Computed values

hydroxylated α-cristobalite SiO₂(101) (single silanols, 4.9 OH/nm²), surface O atom (bonded to H and Si, and to Al of the adsorbate; 0.1 Å below the adsorbate-free surface's top heavy atom) beside the adsorbed product of the step O-AlEt2* + H2O → O-AlEt(OH)* + C2H6 (earlier: AlEt3 monomer binds at O-H and loses Et as C2H6), coverage 0.61 per nm² by PBEsol ΔSCF on r2SCAN+rVV10 geometries (remark: its lab check passed, but had no case like this; the product may have lower forms) => O 1s core-level binding energy (CLBE, from the surface's pre-adsorption vacuum level, aligned to one measured peak) 539.87 eV, O 1s CLS relative to the substrate component 1.93 eV